Calculated properties

* Ni2TiSi (#62): DFT-r2SCAN bulk elastic modulus 193 GPa
* Zr4MoZn3 (Cmmm): DFT-r2SCAN bulk elastic modulus 119 GPa
* Mg5Al2 (Ibam): DFT-r2SCAN bulk elastic modulus 48 GPa
* Na2Ca3Cl8 (R-3m): DFT-r2SCAN bulk elastic modulus 20 GPa
* Li2ThN2 (#164): DFT-r2SCAN bulk elastic modulus 120 GPa
* BaAu2SiSe4 (#20): r2SCAN+rVV10 bulk elastic modulus 36 GPa
* Sc3InO (#221): r2SCAN+rVV10 bulk elastic modulus 109 GPa
* TiV2C2 (#166): DFT-r2SCAN bulk elastic modulus 237 GPa